DFT-r2SCAN run on Y5Ir2In4 (Pbam), (100) surface, ending in Y over In finished: perpendicular relaxation of the outermost yttrium atoms away from the slab's central plane = -0.34 Å
r2SCAN+rVV10 run on Rb2AgCl3 (Pnma), (100) surface, ending in Rb over Cl (out of AgCl), Rb, Cl, Ag (out of AgCl) and Cl finished: perpendicular relaxation of the outermost rubidium atoms away from the slab's central plane = -0.24 Å